Calculated properties

Within r2SCAN, an O atom (bonded to 2 Ga and 1 Zn; 2.96 Å from the defect) at an O vacancy (charge 0; the missing O was bonded to 1 In, 1 Ga and 1 Zn; nearest metals In at 1.6 Å, Ga at 1.7 Å, Zn at 2.2 Å, Zn at 3.0 Å and Ga at 3.6 Å) in amorphous InGaZnO₄ (a-InGaZnO₄) (remark: such values missed their lab check; a learned potential made the glass) is found to have an oxygen-17 quadrupolar coupling C_Q of 4.58 MHz and an electric-field-gradient (EFG) asymmetry η of 0.50.
An O atom (of a hydroxyl; neighbours In at 2.20 Å (which has 5 O), Zn at 2.27 Å (4 O), In at 2.49 Å (6 O); H at 0.977 Å; 0.98 Å from the defect) at interstitial H (charge +1; as a hydroxyl; nearest metals Zn at 2.6 Å, In at 2.6 Å, In at 2.6 Å, Zn at 3.0 Å and Ga at 3.0 Å) in amorphous phase of In-Ga-Zn-O with 2:1:1 cation stoichiometry was studied in LAK on r2SCAN geometries (remark: such values missed their lab check; a learned potential made the glass; the sign means little, as η is near 1), where its oxygen-17 quadrupolar coupling C_Q equals -5.82 MHz and its electric-field-gradient (EFG) asymmetry η equals 0.99.